Calculations on F at the O position adjacent to Zr at the Al position (FO–ZrAl) in corundum (alumina) (charge -1, spin 1/2, about C1 symmetry, nucleus: Al with 1 F at 1.73 Å and 5 O at 1.88 to 1.98 Å, 3.1 Å from the atom with the most spin) with DFT-HSE06 (remark: the isotropic part lacks core polarization) yield a ²⁷Al principal hyperfine constant Aii (smallest in magnitude) of 10.4 MHz, an intermediate-magnitude principal value of the ²⁷Al hyperfine tensor of 11.1 MHz and a ²⁷Al principal hyperfine constant Aii (largest in magnitude) of 19.9 MHz.